Computed values

2H-LiTaS2 [No. 194], -1.5% axial strain in the [1-100] direction
functional: DFT-PBEsol
volume per atom: 15 Å³ per atom

Ag2NiAu [P4/mmm]
functional: MVS
average electron speed at the Fermi level: 4.758 10⁵ m/s

tetragonal CHN, under 4 GPa
functional: r2SCAN+D4
electron effective mass m*: 1.09 m_e

Ti6NbAl5 intermetallic [No. 65]
functional: rMS-RPBEl
electronic density of states near the Fermi level (within about 0.4 eV): 0.804 states/eV per atom